First-principles data

With DFT-r2SCAN, we obtain for YScTa2O8 (P2) an average distance from Ta to its 6 nearest neighbors of 2.011 Å.

Calculations on Y6TaNbO14 (C2/m) with DFT-PBE yield an average distance from Ta to its 6 nearest neighbors of 1.993 Å and an average distance from Nb to its 6 nearest neighbors of 1.990 Å.

Calculations on V2TaNbO8 (C222) with DFT-PBEsol yield an average distance from Ta to its 6 nearest neighbors of 1.978 Å.